Simulation summary

Compound & Case & Functional & Remark & Result \\
\hline
α-cristobalite SiO2(101) with 4.9 single silanols per nm² & band of the antisymmetric Si-C stretch of CH3 bonded to Si (mixed with the motion of the slab's own bonds; rock of CH3 bonded to Si; 2 modes per cell) at the reacting site before the step O-SiMe3* + HfCl4 → O-HfCl3* + SiMe3Cl (earlier: SiMe3(NMe2) binds at O-H and loses NMe2 as HNMe2), 1.6 nm² cell & DFT (PBEsol) & not checked against measurements; less sure, as it couples to atoms that were held & integrated IR absorption intensity per cell, polarised along the surface normal 0.1 km/mol \\
bare Mo(110) surface & band of the C-H stretch of CH bonded to two C and two Mo (the lower in wavenumber of 2 such; one mode per cell) at the reacting site after the step C5H5* → C5H4* + H* (earlier: Cp is adsorbed alone), 1.1 nm² cell & r2SCAN+rVV10 & not checked against measurements; the product may have lower forms & integrated IR absorption intensity per cell, polarised along the surface normal 0.1 km/mol \\
otherwise H-covered Si(001)-2×1 & band of the Ge-C stretch of CH3 bonded to Ge (one mode per cell) at the reacting site after the step SiH3CH3(g) → SiH3* + CH3* (at the two atoms of one dimer (bare Ge and bare Ge)), 2.4 nm² cell & DFT (PBEsol) & not checked against measurements; the product may have lower forms & integrated IR absorption intensity per cell, polarised along the surface normal 2.1 km/mol \\
OH-covered monoclinic HfO$_2$($\bar{1}$11) (2.3 terminal OH nm⁻², 2.3 bridging OH nm⁻²) & band of the bend of OH bonded to Al and Hf (the higher in wavenumber of 2 such; one mode per cell) at the reacting site after the step O-H* + AlEt3 → O-AlEt2* + C2H6, 1.3 nm² cell & r2SCAN+rVV10 & not checked against measurements; the product may have lower forms & integrated IR absorption intensity per cell, polarised along the surface normal 67 km/mol \\
β-Si3N4(0001) with 6.0 NH2 and 6.0 NH per nm² & band of the scissor of NH2 bonded to Si (the higher in wavenumber of 2 such; one mode per cell) at the reacting site after the step N-H* + N-Hf(NH2)3* → (N)2Hf(NH2)2* + NH3 (earlier: HfCl4 binds at N-H and loses Cl as HCl, then NH3 replaces the grafted group's Cl with NH2, releasing HCl (three times)), 1.5 nm² cell & DFT (PBEsol) & not checked against measurements; the product may have lower forms; rough, from few k-points & IR intensity per cell summed over both in-plane directions 130 km/mol \\
hydroxylated MgO(111), with 13.1 bridging OH per nm² & band of the bend of OH bonded to Hf and three Mg (one mode per cell) at the reacting site after the step O-H* + Hf(NMe2)4 → O-Hf(NMe2)3* + HNMe2, 0.9 nm² cell & DFT (PBEsol) & not checked against measurements; the product may have lower forms; rough, from few k-points & IR intensity per cell summed over both in-plane directions 120 km/mol \\
Ir(111), with a quarter layer of O in fcc hollows (2×2) & band of the antisymmetric C-H stretch of CH3 bonded to Pt (6 modes per cell) at the reacting site after the step Pt(MeCp)Me3 → C9H15Pt* + H* (Pt(MeCp)Me3 dissociates at a C-H bond of the ring's methyl), 1.0 nm² cell & r2SCAN+rVV10 & not checked against measurements; the product may have lower forms & integrated IR absorption intensity per cell, polarised along the surface normal 41 km/mol \\
bare Ge(001) slab with the (2×1) reconstruction & band of the symmetric As-H stretch of AsH2 bonded to Ge (one mode per cell) at the reacting site after the step AsH3(g) → AsH2* + H* (at the two atoms of one dimer (bare Ge and bare Ge)), 2.6 nm² cell & rev-vdW-DF2 & not checked against measurements; the product may have lower forms & integrated IR absorption intensity per cell, polarised along the surface normal 0.4 km/mol \\